[DFT (r2SCAN)] Sc4MgPt5 (#123): incompressibility = 145 GPa
[r2SCAN+rVV10] Ca2AuP (#166): incompressibility = 43 GPa
[DFT (r2SCAN)] Hf12TiN7 (R-3): incompressibility = 186 GPa
[r2SCAN+rVV10] PrBeN (Cmcm): incompressibility = 112 GPa
[DFT (r2SCAN)] Nb4VS8 (#194): incompressibility = 87 GPa
[r2SCAN+rVV10] Sc6CoSb2 (#189): incompressibility = 80 GPa
[r2SCAN+U] dimanganese silicate (#62): incompressibility = 129 GPa; vs lab value: bulk modulus 128.8 GPa (olivine, single crystal, 298 K, adiabatic, Hill average of single-crystal constants, resonance)
[DFT (r2SCAN)] Ca3La4O9 (Cc): incompressibility = 110 GPa
[r2SCAN+rVV10] PrRhI (#164): incompressibility = 39 GPa
[DFT (PBEsol)] Sr2NiScPO3 (#129): incompressibility = 103 GPa
[DFT (r2SCAN)] Cs2SnO3 (Cmcm): incompressibility = 47 GPa
[r2SCAN+rVV10] Ca4NF5 (#10): incompressibility = 85 GPa
[DFT (r2SCAN)] Y2Ge (Pnma): incompressibility = 67 GPa
[r2SCAN+U] Sr3Ga2O6 (#167): incompressibility = 98 GPa
[DFT (r2SCAN)] Co3Ru (#187): incompressibility = 241 GPa
[DFT (PBEsol)] La3MgBi5 (P63/mcm): incompressibility = 56 GPa
[r2SCAN+U] Sr2GdMoO6 (#14): incompressibility = 141 GPa
[r2SCAN+rVV10] Y2Ni12As7 (#174): incompressibility = 165 GPa
[r2SCAN+rVV10] AgZnGaSe3 (Cm): incompressibility = 63 GPa
[DFT (r2SCAN)] RbAc3Pt8 (R3m): incompressibility = 128 GPa
[r2SCAN+rVV10] CsLaZnS3 (Cmcm): incompressibility = 29 GPa
[DFT (r2SCAN)] Ti3NbAs2 (#107): incompressibility = 158 GPa
[DFT (r2SCAN)] Tl2PbZrSe4 (#15): incompressibility = 40 GPa
[DFT (r2SCAN)] Y2ZnSe4 spinel: incompressibility = 61 GPa